compound	case	method	remark	result
monoclinic hafnium oxide	titanium-nitrogen pair (Ti_{Hf}–N_{i}), total magnetic moment 0 μB for q = +3 and 1 μB for q = +2, metastable configuration at q = +3	HSE06	the host also self-traps holes; such barriers missed their lab check, and real ones can be far lower	classical hole-capture energy barrier from the crossing of the configuration-coordinate curves, initial charge +2 0.00 eV; Marcus barrier for hole capture in charge state +2 0.00 eV
theta-alumina	fluorine on the oxygen site (F_{O}), 3-coordinate O site, mean O–Al bond length 1.79 Å, spin-only moments 1 μB (charge 0) and 0 μB (charge -1), charge -1 in a higher-lying local minimum	HISS	one charge is never the lowest (negative U); such barriers missed their lab check, and real ones can be far lower	electron capture barrier Eb (classical, CCD, initial charge state q = 0) 0.09 eV; Marcus electron-capture barrier, q = 0 0.08 eV